Calculated properties

hybrid DFT (HSE06) run on Rb2Mg3GeP4 [#21], neutral helium at an interstitial site (He_i), 30-atom cell, μi = μi(pure element) (remark: doubtful: it includes the strain energy of another functional's geometry) finished: defect formation energy = 0.5 eV
DFT-PBEsol run on MgAl2B6, (10-10) film, about 14 Å thick ({11-20} on the underlying hexagonal axes) (remark: doubtful) finished: WF = 5.1 eV
hybrid DFT (HSE06) run on Ca4HfNb3N8 [#166] finished: stiffness matrix element C33 = 401.7 GPa, stiffness matrix element C44 = 140.6 GPa, VRH Poisson's ratio = 0.200
DFT-PBEsol run on Ta2NbC3 [#164], neutral carbon monovacancy (V_C) (site 3 of 3), supercell of 48 atoms finished: electronic density of states near the Fermi level (within about 0.4 eV) = 0.335 states/eV per atom
SOGGA run on Te3As4 [#166] (remark: doubtful) finished: electronic density of states near the Fermi level (within about 0.4 eV) = 0.225 states/eV per atom
DFT (LDA) run on PdPtF8 [#44] (remark: doubtful: it relaxed to a cell whose proportions differ from the given one's by over 8%) finished: V/N = 12 A^3/atom
SCAN+rVV10 run on ordered InP0.75Sb0.25 [#160], (11-20) slab, film 4.3 angstroms in thickness finished: electron affinity (EA) = 3.6 eV
DFT (LDA) run on Zn3GaAlN4 [Cc], neutral Zn-on-Ga antisite, 36-atom cell finished: net μ_spin per cell = 0.989 μ_B, highest spin moment of any atom = 0.316 μ_B
DFT (r2SCAN) run on Ca2Ir2Al3 [#12], neutral calcium monovacancy (V_Ca), 28-atom cell, μi = μi(pure element) finished: defect formation energy = 2.9 eV
DFT-PBEsol run on ZrNbNO3 [#4], (100) slab, film 14.9 angstroms in thickness (remark: doubtful: the cell isn't fully relaxed) finished: electron affinity (EA) = 4.5 eV
hybrid DFT (HSE06) run on PdAu3Al [C2/m] finished: calculated E_gap = 0.0 eV
hybrid DFT (HSE06) run on Hf3MoRu2, thin film exposing the (110) face, thickness ~11 Å, Co replacing the outermost Ru atoms finished: calculated E_gap = 0.0 eV